DFT results

[r2SCAN] w-ZnO:Mg with Mg at 25% of cation sites, located in every other (0001) cation plane, stress-free, Zn36Mg12O48 cell, uniform polarization reversal through the layered hexagonal structure: ferroelectric polarization Ps along c, half of the total reversal 2P_s = 82.7 μC cm⁻²
[r2SCAN+rVV10] wurtzite GaN with Gd on 16.7% of the cation sites, (0001) film at -2% biaxial strain, one quasi-random Ga40Gd8N48 cell, uniform polarization reversal through the layered hexagonal structure: ferroelectric polarization Ps along c, half of the total reversal 2P_s = 130.0 μC cm⁻², mean anion travel with respect to the cation sublattice = 1.343 Å, effective charge of an anion over its travel = -2.91 e
[r2SCAN+rVV10] ZnO (wurtzite), Mg content 16.7% of cation sites, (0001) film at 0% biaxial strain, one quasi-random Zn40Mg8O48 cell, uniform polarization reversal through the layered hexagonal structure: ferroelectric polarization Ps along c, half of the total reversal 2P_s = 84.1 μC cm⁻², mean anion travel with respect to the cation sublattice = 1.231 Å, effective charge of an anion over its travel = -2.00 e
[PBEsol] GaN (wurtzite), B content 4.17% of cation sites, (0001) film at -2% biaxial strain, one quasi-random Ga46B2N48 cell, uniform polarization reversal through the layered hexagonal structure: ferroelectric polarization Ps along c, half of the total reversal 2P_s = 144.5 μC cm⁻²
[r2SCAN] Al0.83Sc0.17N (wurtzite), Ga content 50% of cation sites, stress-free, one quasi-random Ga24Al16Sc8N48 cell, uniform polarization reversal through the layered hexagonal structure: ferroelectric polarization Ps along c, half of the total reversal 2P_s = 126.0 μC cm⁻²
[r2SCAN+rVV10] hexagonal wurtzite GaN containing scandium on 50% of cation sites, arranged as whole columns along [0001], stress-free, Ga24Sc24N48 cell, uniform polarization reversal through the layered hexagonal structure: ferroelectric polarization Ps along c, half of the total reversal 2P_s = 103.1 μC cm⁻², mean anion travel with respect to the cation sublattice = 1.059 Å, effective charge of an anion over its travel = -3.08 e
[r2SCAN] Al0.75Sc0.25N (wurtzite), Ga content 16.7% of cation sites, stress-free, one quasi-random Al28Sc12Ga8N48 cell, uniform polarization reversal through the layered hexagonal structure: ferroelectric polarization Ps along c, half of the total reversal 2P_s = 119.3 μC cm⁻²
[r2SCAN+rVV10] wurtzite AlN with 6.25% Zn on the cation sublattice compensated by V_N on 2.08% of N sites, stress-free, one quasi-random Al45Zn3N47 cell, uniform polarization reversal through the layered hexagonal structure: ferroelectric polarization Ps along c, half of the total reversal 2P_s = 128.7 μC cm⁻², mean anion travel with respect to the cation sublattice = 1.160 Å, effective charge of an anion over its travel = -2.98 e